MgBeTe2 (Pna21) / an optimally tuned hybrid (PBE-based, with a spin-orbit correction) / computed excess of the least direct gap over the band gap, by the optimally tuned hybrid: 0.00 eV
stannite Cu2ZnSiTe4 (I-42m) / an optimally tuned hybrid (PBE-based, with a spin-orbit correction) / computed excess of the least direct gap over the band gap, by the optimally tuned hybrid: 0.11 eV
Ba5In6O14 (Cmc21) / an optimally tuned hybrid (PBE-based, with a spin-orbit correction) / computed excess of the least direct gap over the band gap, by the optimally tuned hybrid: 0.03 eV
GaAl2N3 (Cm) / an optimally tuned hybrid (PBE-based, with a spin-orbit correction) / computed excess of the least direct gap over the band gap, by the optimally tuned hybrid: 0.00 eV
wurtzite-derived magnesium germanium nitride / an optimally tuned hybrid (PBE-based, with a spin-orbit correction) / computed excess of the least direct gap over the band gap, by the optimally tuned hybrid: 0.00 eV
bridgmanite (magnesium metasilicate) (Pnma) / an optimally tuned hybrid (PBE-based) / computed excess of the least direct gap over the band gap, by the optimally tuned hybrid: 0.08 eV / tuned share of exact exchange at short range: 34.1 % / spread of the Wannier function that it's tuned on: 0.82 Å²
LiBeAs (P4/nmm) / an optimally tuned hybrid (PBE-based, with a spin-orbit correction) / computed excess of the least direct gap over the band gap, by the optimally tuned hybrid: 0.33 eV
Cu2B2SeS3 (C2) / an optimally tuned hybrid (PBE-based, with a spin-orbit correction) / computed excess of the least direct gap over the band gap, by the optimally tuned hybrid: 0.00 eV
Ag2BeSiS4 (I-4) / an optimally tuned hybrid (PBE-based, with a spin-orbit correction) / computed excess of the least direct gap over the band gap, by the optimally tuned hybrid: 0.14 eV
Al2BiAs (I-42d) / an optimally tuned hybrid (PBE-based, with a spin-orbit correction) / computed excess of the least direct gap over the band gap, by the optimally tuned hybrid: 0.00 eV
LuZnGaO4 (R3m) / an optimally tuned hybrid (PBE-based, with a spin-orbit correction) / computed excess of the least direct gap over the band gap, by the optimally tuned hybrid: 0.05 eV
Ga2SiTe (I-42d) / an optimally tuned hybrid (PBE-based, with a spin-orbit correction) / computed excess of the least direct gap over the band gap, by the optimally tuned hybrid: 0.13 eV
K2Zn3O4 (C2/c) / an optimally tuned hybrid (PBE-based, with a spin-orbit correction) / computed excess of the least direct gap over the band gap, by the optimally tuned hybrid: 0.00 eV
gamma-tellurium dioxide / an optimally tuned hybrid (PBE-based, with a spin-orbit correction) / computed excess of the least direct gap over the band gap, by the optimally tuned hybrid: 0.21 eV
CuScSe2 (C2/m) / an optimally tuned hybrid (PBE-based, with a spin-orbit correction) / computed excess of the least direct gap over the band gap, by the optimally tuned hybrid: 0.07 eV
In4AsP3 (I-42m) / an optimally tuned hybrid (PBE-based, with a spin-orbit correction) / computed excess of the least direct gap over the band gap, by the optimally tuned hybrid: 0.00 eV
wurtzite-stannite copper cadmium germanium sulfide / an optimally tuned hybrid (PBE-based, with a spin-orbit correction) / computed excess of the least direct gap over the band gap, by the optimally tuned hybrid: 0.00 eV
Na2TeO3 (disodium tellurite) (P21/c) / an optimally tuned hybrid (PBE-based, with a spin-orbit correction) / computed excess of the least direct gap over the band gap, by the optimally tuned hybrid: 0.05 eV
CdCN2 (cadmium cyanamide) (R-3m) / an optimally tuned hybrid (PBE-based, with a spin-orbit correction) / computed excess of the least direct gap over the band gap, by the optimally tuned hybrid: 0.05 eV
Cu2SiSe3 (Cc) / an optimally tuned hybrid (PBE-based, with a spin-orbit correction) / computed excess of the least direct gap over the band gap, by the optimally tuned hybrid: 0.00 eV
Tb2SeS2 (Immm) / an optimally tuned hybrid (PBE-based) (remark: 4f levels left out) / computed excess of the least direct gap over the band gap, by the optimally tuned hybrid: 0.37 eV / tuned share of exact exchange at short range: 36.1 % / spread of the Wannier function that it's tuned on: 2.63 Å²
RbSb5S8 (Cm) / an optimally tuned hybrid (PBE-based, with a spin-orbit correction) / computed excess of the least direct gap over the band gap, by the optimally tuned hybrid: 0.04 eV
La2GaN3 (C2/c) / an optimally tuned hybrid (PBE-based, with a spin-orbit correction) / computed excess of the least direct gap over the band gap, by the optimally tuned hybrid: 0.12 eV
α-germanium(IV) nitride / an optimally tuned hybrid (PBE-based, with a spin-orbit correction) / computed excess of the least direct gap over the band gap, by the optimally tuned hybrid: 0.05 eV
pyrochlore calcium pyrotantalate / an optimally tuned hybrid (PBE-based, with a spin-orbit correction) / computed excess of the least direct gap over the band gap, by the optimally tuned hybrid: 0.00 eV
MgTiF6 (magnesium hexafluorotitanate) (R-3) / an optimally tuned hybrid (PBE-based) / computed excess of the least direct gap over the band gap, by the optimally tuned hybrid: 0.03 eV / tuned share of exact exchange at short range: 42.6 % / spread of the Wannier function that it's tuned on: 0.58 Å²
Cu2O (copper(I) oxide) (Pn-3m) / an optimally tuned hybrid (PBE-based, with a spin-orbit correction) / computed excess of the least direct gap over the band gap, by the optimally tuned hybrid: 0.00 eV
GeSiO4 (P3121) / an optimally tuned hybrid (PBE-based, with a spin-orbit correction) / computed excess of the least direct gap over the band gap, by the optimally tuned hybrid: 0.11 eV
Sr4ZrO6 (R-3c) / an optimally tuned hybrid (PBE-based, with a spin-orbit correction) / computed excess of the least direct gap over the band gap, by the optimally tuned hybrid: 0.05 eV
ZnGa4As4S (R3m) / an optimally tuned hybrid (PBE-based, with a spin-orbit correction) / computed excess of the least direct gap over the band gap, by the optimally tuned hybrid: 0.00 eV
sulvanite-type copper vanadium telluride (P-43m) / an optimally tuned hybrid (PBE-based, with a spin-orbit correction) / computed excess of the least direct gap over the band gap, by the optimally tuned hybrid: 0.31 eV
matlockite-type strontium chlorofluoride / an optimally tuned hybrid (PBE-based, with a spin-orbit correction) / computed excess of the least direct gap over the band gap, by the optimally tuned hybrid: 0.00 eV